Relaxed structures from a DFT study of an O vacancy holding one H in amorphous SnO2

They can include metastable forms and reference structures, such as a clean host or a free molecule. Learned potentials proposed many of the starting structures, and made any amorphous part.

A periodic cell (HO103Sn52, charge +1), relaxed in HSE06:
156
Lattice="12.5653 0 0 0 12.5653 0 0 0 12.5653" pbc="T T T"
O 7.339 5.75 0.055
O 10.889 10.609 0.14
O 1.178 11.457 0.144
Sn 8.195 2.361 0.202
O 9.211 8.101 0.159
Sn 4.888 8.117 0.259
O 6.678 8.894 0.313
Sn 1.873 0.884 0.475
Sn 0.892 6.981 0.608
O 1.758 3.234 0.781
O 3.764 9.704 0.838
O 9.662 0.852 0.927
O 8.37 10.908 0.979
O 6.873 1.086 1.124
Sn 0.095 10.19 1.14
O 3.749 1.301 1.218
Sn 10.373 4.71 1.2
O 12.241 5.693 1.518
Sn 11.433 1.376 1.724
O 8.512 3.795 1.658
O 2.276 5.742 1.688
O 1.371 8.617 1.706
Sn 8.087 8.843 1.703
O 5.266 11.841 1.768
O 11.597 3.333 1.872
O 5.472 4.874 1.881
Sn 0.91 4.263 2.226
Sn 7.385 5.386 2.162
O 0.857 1.006 2.265
O 4.312 7.731 2.257
Sn 7.306 11.962 2.274
O 9.573 6.087 2.406
O 2.036 11.038 2.621
O 7.179 7.293 2.734
Sn 3.103 9.378 2.682
Sn 4.005 5.844 2.756
O 9.786 8.897 2.812
O 11.904 11.085 2.805
Sn 4.582 0.785 2.976
O 7.017 10.045 2.972
O 9.031 12.006 3.424
O 11.201 1.322 3.671
O 5.307 2.411 3.754
Sn 1.218 12.383 3.793
O 12.324 7.033 3.906
Sn 10.387 7.179 3.911
Sn 10.329 10.53 3.93
O 0.796 3.456 3.973
O 6.299 12.464 4.022
O 3.069 0.57 4.226
O 8.3 2.328 4.184
O 7.653 5.085 4.188
O 2.54 5.535 4.189
O 4.199 10.283 4.264
O 2.399 8.504 4.368
O 5.049 5.721 4.559
Sn 9.599 0.907 4.726
O 10.556 4.714 4.736
Sn 6.206 10.168 4.76
Sn 6.821 6.669 5.083
Sn 6.513 1.71 5.19
Sn 1.302 7.006 5.16
O 10.759 9.036 5.167
O 0.946 10.947 5.214
O 8.868 7.225 5.25
Sn 8.831 3.969 5.393
O 10.738 11.909 5.436
Sn 12.173 3.778 5.452
O 6.078 8.377 5.502
O 8.22 10.256 5.577
O 0.973 0.921 5.658
Sn 2.689 10.033 5.73
Sn 3.711 4.846 5.78
O 2.73 3.176 6.047
O 8.089 0.592 6.122
Sn 3.126 1.227 6.239
O 10.14 2.398 6.165
O 7.057 3.383 6.213
O 0.314 5.566 6.2
O 5.07 1.275 6.414
Sn 9.277 8.781 6.547
O 5.978 11.111 6.481
Sn 12.419 12.107 6.538
O 2.797 6.454 6.561
O 1.233 8.548 6.607
O 3.16 11.771 6.794
O 6.495 6.123 7.025
O 3.831 9.275 7.18
O 12.464 3.276 7.31
O 8.91 4.854 7.29
Sn 7.783 11.575 7.317
O 4.647 4.528 7.487
O 10.864 7.7 7.477
O 11.975 10.537 7.614
O 9.225 10.251 7.928
O 11.396 0.446 7.976
Sn 6.89 4.257 8.011
O 8.271 7.679 7.956
Sn 9.798 1.774 8.052
Sn 0.543 4.989 8.145
Sn 2.813 7.744 8.1
Sn 4.781 10.923 8.05
Sn 12.468 8.67 8.222
O 3.134 1.672 8.376
Sn 9.707 6.344 8.485
O 8.993 0.036 8.636
O 8.102 2.575 8.717
O 0.982 6.901 8.663
Sn 6.298 7.421 8.663
O 6.385 12.301 8.657
O 6.229 9.589 8.822
Sn 3.842 3.47 8.907
O 5.737 2.869 8.98
O 11.36 5.281 9.044
O 1.705 9.294 8.977
Sn 10.595 11.291 9.017
O 4.377 7.19 9.053
O 2.012 4.26 9.257
O 10.754 2.449 9.629
O 6.383 5.454 9.613
O 3.63 11.299 9.554
O 0.99 0.218 9.689
Sn 6.787 1.364 9.824
O 11.555 9.655 9.845
Sn 2.964 0.526 10.012
O 8.938 5.157 9.991
H 1.682 9.33 9.952
O 9.977 7.553 10.209
Sn 12.247 1.385 10.549
O 7.173 7.79 10.502
Sn 10.683 4.22 10.645
O 10.832 12.414 10.67
O 4.986 1.161 10.767
O 8.905 10.349 10.826
O 0.005 3.456 10.949
O 3.948 4.037 10.882
Sn 6.735 9.764 10.88
O 4.757 9.207 11.134
O 8.226 0.966 11.245
O 2.195 1.935 11.266
Sn 8.634 6.647 11.413
Sn 1.924 4.038 11.456
Sn 5.735 4.894 11.495
Sn 10.548 9.023 11.473
O 6.74 3.176 11.648
O 1.396 5.95 11.602
Sn 2.835 10.193 11.595
O 6.443 11.567 11.561
O 3.313 12.187 11.912
O 10.441 5.716 12.061
Sn 9.363 11.929 12.067
O 9.954 3.212 12.219
O 4.571 6.313 12.217
Sn 5.193 0.209 12.524
O 12.41 1.176 12.538
O 12.22 8.447 12.502

A periodic cell (HO103Sn52, charge +1), relaxed in r2SCAN:
156
Lattice="12.5653 0 0 0 12.5653 0 0 0 12.5653" pbc="T T T"
Sn 4.973 0.021 0.067
O 0.022 0.783 0.094
O 7.131 5.667 0.122
O 11.905 8.159 0.083
Sn 4.655 8.021 0.176
O 6.451 8.797 0.233
Sn 8.123 2.142 0.294
O 3.506 9.635 0.535
Sn 1.997 1.279 0.637
Sn 12.552 10.043 0.767
O 9.648 0.668 0.911
O 1.762 3.347 0.862
Sn 0.724 6.909 0.919
O 8.211 10.782 0.941
Sn 10.216 4.466 0.991
O 6.779 0.983 1.341
O 3.925 1.47 1.262
O 12.007 5.455 1.42
Sn 7.963 8.729 1.613
O 11.477 3.051 1.715
O 8.397 3.635 1.655
O 1.262 8.713 1.702
Sn 11.455 1.018 1.779
O 5.147 11.762 1.919
O 5.291 4.924 2.076
O 2.014 5.739 2.128
O 9.388 5.987 2.11
Sn 7.293 5.307 2.165
O 4.158 7.831 2.244
Sn 0.635 4.082 2.331
O 11.856 11.252 2.321
O 0.982 1.26 2.406
O 2.159 11.336 2.413
Sn 7.3 11.832 2.368
O 9.765 8.816 2.636
Sn 3.048 9.563 2.582
O 7.106 7.239 2.829
Sn 4.875 0.994 3.004
Sn 3.877 5.988 3.005
O 6.983 9.929 3.06
O 9.088 11.929 3.423
O 12.309 7.043 3.539
Sn 10.341 6.947 3.609
O 11.275 1.218 3.705
Sn 10.506 10.495 3.651
Sn 1.536 0.018 3.844
O 5.534 2.568 3.941
O 6.41 12.528 4.096
O 0.747 3.694 4.204
O 10.538 4.701 4.235
O 7.646 4.993 4.184
O 3.3 0.853 4.258
O 8.362 2.223 4.286
O 2.24 8.704 4.264
O 4.243 10.229 4.311
O 2.619 5.989 4.677
Sn 9.703 0.802 4.813
O 5.112 5.938 4.758
O 11.038 9.074 4.923
Sn 6.24 10.135 4.908
Sn 7.022 6.675 5.071
Sn 1.031 7.293 5.072
O 9.016 7.313 5.073
O 1.075 11.049 5.101
Sn 8.937 3.958 5.336
O 10.894 11.758 5.329
Sn 6.641 1.739 5.412
Sn 11.934 4.093 5.587
O 1.099 1.042 5.678
O 8.225 10.249 5.678
Sn 2.725 10.003 5.829
O 6.293 8.344 5.859
O 10.273 2.424 6.143
Sn 3.842 5.311 6.207
O 0.048 5.955 6.178
Sn 3.168 1.444 6.314
O 8.315 0.585 6.409
Sn 9.647 8.924 6.371
O 7.371 3.367 6.508
O 3.079 3.45 6.538
O 6.059 11.343 6.459
Sn 12.531 12.142 6.482
O 5.134 1.35 6.579
O 1.313 8.627 6.632
O 9.931 5.005 6.763
O 3.096 12.005 6.811
O 7.034 6.004 7.081
O 0.194 3.514 7.239
O 3.977 9.608 7.268
O 2.509 6.088 7.446
O 11.145 7.929 7.465
Sn 7.812 11.411 7.561
O 8.565 7.873 7.71
O 11.26 0.393 7.789
O 4.92 4.771 7.802
O 9.603 10.377 7.77
O 12.482 10.725 7.866
Sn 9.604 1.625 8
O 4.72 7.33 8.005
Sn 6.566 7.87 8.046
Sn 4.699 11.338 7.955
Sn 0.694 5.246 8.09
Sn 9.97 6.422 8.227
Sn 6.946 4.289 8.346
Sn 0.225 8.8 8.441
O 3.128 1.669 8.47
O 6.546 9.911 8.661
O 6.278 12.455 8.716
Sn 3.74 3.544 8.839
O 8.957 12.475 8.905
O 8.079 2.525 8.971
O 0.867 7.023 9.048
Sn 3.039 7.4 9.034
Sn 10.808 11.339 9.044
O 5.636 2.882 9.114
O 11.465 5.317 9.094
O 10.816 2.379 9.442
O 1.877 4.217 9.392
O 8.852 5.059 9.357
O 2.074 9.161 9.473
O 0.875 0.313 9.69
O 3.575 11.417 9.661
O 11.476 9.575 9.886
Sn 6.612 1.403 10.017
Sn 2.818 0.637 10.142
O 6.534 5.307 10.136
O 9.748 7.381 10.085
O 6.999 7.805 10.141
Sn 10.513 4.116 10.407
H 3.344 6.461 10.399
Sn 12.196 1.431 10.712
O 4.507 8.934 10.847
Sn 6.684 9.673 10.81
O 8.72 10.227 10.805
O 10.831 12.427 10.756
O 4.789 1.105 10.938
O 3.829 3.974 10.938
Sn 8.208 6.405 11.073
Sn 2.841 10.157 11.131
O 12.351 3.45 11.211
O 2.015 2.064 11.313
O 7.979 0.707 11.399
Sn 10.342 8.757 11.389
Sn 1.782 4.154 11.46
O 6.003 11.338 11.53
O 1.004 10.456 11.745
O 6.601 2.936 11.792
Sn 5.537 4.674 11.755
O 9.993 5.498 11.829
O 1.39 6.042 11.852
O 9.783 2.992 12.032
Sn 9.283 11.784 12.016
O 2.951 12.238 12.104
O 4.331 6.165 12.365
O 8.864 7.915 12.516
O 10.712 10.406 12.558

A periodic cell (HO103Sn52, charge +1), relaxed in HSE06:
156
Lattice="12.5653 0 0 0 12.5653 0 0 0 12.5653" pbc="T T T"
O 11.913 8.163 0.037
Sn 4.992 0.04 0.067
O 0.023 0.827 0.077
O 7.157 5.665 0.107
Sn 4.667 8.034 0.177
O 6.45 8.819 0.24
Sn 8.124 2.165 0.28
O 3.469 9.594 0.543
Sn 2.002 1.281 0.629
Sn 12.531 10.02 0.765
O 9.674 0.683 0.887
O 1.751 3.341 0.857
Sn 0.73 6.908 0.862
Sn 10.217 4.489 1.004
O 8.222 10.8 0.966
O 6.81 0.98 1.312
O 3.919 1.46 1.268
O 12.019 5.489 1.419
O 8.398 3.664 1.64
Sn 7.957 8.749 1.61
O 11.498 3.092 1.707
O 1.23 8.682 1.697
Sn 11.462 1.069 1.756
O 5.166 11.794 1.913
O 5.309 4.965 2.105
O 2.027 5.757 2.104
O 9.414 5.984 2.149
Sn 7.304 5.334 2.167
O 4.155 7.827 2.249
Sn 0.653 4.13 2.306
O 11.853 11.197 2.318
O 0.983 1.189 2.389
Sn 7.29 11.844 2.381
O 2.18 11.295 2.455
O 9.75 8.835 2.636
Sn 3.018 9.519 2.585
O 7.131 7.256 2.799
Sn 4.872 1.003 3.004
Sn 3.881 5.996 3.011
O 6.976 9.947 3.075
O 9.076 11.929 3.44
Sn 10.308 7.016 3.622
O 12.263 7.045 3.609
Sn 10.497 10.514 3.647
O 11.234 1.228 3.666
O 5.527 2.581 3.914
Sn 1.563 12.561 3.852
O 6.409 0.012 4.079
O 0.758 3.698 4.16
O 7.663 5.01 4.191
O 3.314 0.835 4.262
O 8.37 2.246 4.292
O 10.547 4.663 4.277
O 2.22 8.688 4.269
O 4.242 10.171 4.327
O 2.611 5.984 4.659
Sn 9.694 0.815 4.805
O 5.093 5.917 4.785
O 10.965 9.096 4.927
Sn 6.228 10.079 4.919
Sn 7.004 6.628 5.135
Sn 1.028 7.284 5.085
O 8.985 7.314 5.085
O 1.096 11.046 5.12
O 10.909 11.789 5.306
Sn 6.646 1.771 5.377
Sn 8.954 3.963 5.354
Sn 11.977 4.097 5.554
O 1.118 1.003 5.678
O 8.188 10.227 5.702
Sn 2.724 9.986 5.824
O 6.285 8.307 5.879
O 10.252 2.404 6.163
Sn 3.798 5.234 6.178
O 0.072 5.937 6.184
Sn 3.205 1.417 6.318
O 8.3 0.577 6.377
Sn 9.609 8.912 6.389
O 3.037 3.406 6.469
O 7.368 3.385 6.492
O 6.027 11.303 6.451
Sn 12.524 12.138 6.477
O 5.161 1.389 6.554
O 1.294 8.624 6.623
O 9.886 5.028 6.786
O 3.142 11.994 6.816
O 7.021 5.995 7.125
O 0.17 3.52 7.225
O 3.925 9.574 7.286
O 2.522 6.07 7.435
O 11.122 7.929 7.472
Sn 7.79 11.429 7.523
O 8.552 7.853 7.73
O 11.264 0.382 7.796
O 4.899 4.713 7.756
O 9.568 10.377 7.765
O 12.462 10.722 7.856
Sn 9.609 1.622 7.994
Sn 4.701 11.273 7.972
Sn 0.698 5.234 8.086
O 4.742 7.319 8.104
Sn 6.568 7.859 8.099
Sn 9.972 6.411 8.246
Sn 6.943 4.275 8.337
Sn 0.209 8.804 8.431
O 3.158 1.681 8.478
O 6.519 9.905 8.674
O 6.266 12.442 8.696
O 8.068 2.513 8.93
Sn 3.758 3.543 8.868
O 8.945 12.479 8.866
O 0.865 7.028 9
Sn 3.018 7.401 9.021
Sn 10.779 11.332 9.025
O 5.652 2.894 9.146
O 11.478 5.309 9.096
O 1.892 4.213 9.38
O 8.88 5.051 9.405
O 10.79 2.373 9.459
O 2.052 9.15 9.5
O 0.905 0.347 9.709
O 3.57 11.412 9.667
O 11.456 9.581 9.868
Sn 6.627 1.383 9.992
Sn 2.845 0.641 10.145
O 6.553 5.322 10.105
O 9.759 7.38 10.095
O 7.025 7.822 10.172
Sn 10.531 4.12 10.42
H 3.285 6.509 10.421
Sn 12.173 1.413 10.693
O 10.818 12.413 10.733
Sn 6.676 9.686 10.821
O 8.707 10.242 10.822
O 4.819 1.094 10.929
O 3.844 4.013 10.925
O 4.517 8.974 10.876
Sn 8.234 6.409 11.082
Sn 2.833 10.159 11.14
O 12.375 3.419 11.174
O 2.093 2.072 11.329
O 8 0.734 11.378
Sn 1.792 4.126 11.444
Sn 10.328 8.775 11.379
O 6.035 11.353 11.555
Sn 5.567 4.695 11.719
O 6.602 2.957 11.798
O 10.021 5.503 11.843
O 1.395 6.003 11.837
O 1.021 10.48 11.793
O 9.789 3.018 12.046
Sn 9.277 11.793 12.023
O 2.976 12.244 12.104
O 4.388 6.185 12.354
O 8.871 7.93 12.522
O 10.709 10.409 12.54
